Calculated properties

r2SCAN+U run on NdNiB5O10 (P2_1/c, #14) finished: zz component of the Ni electric-field-gradient tensor in its principal axis system = -3.58 ×10²¹ V/m², η of the EFG at Ni = 0.90, Ni NQCC (absolute value) = 14.0 MHz, highest-frequency Ni NQR line = 7.91 MHz
DFT-r2SCAN run on Pd2Pt3In2 (C2/m, #12) finished: mean imaginary part of the interband dielectric function from 800 to 2500 nm = 33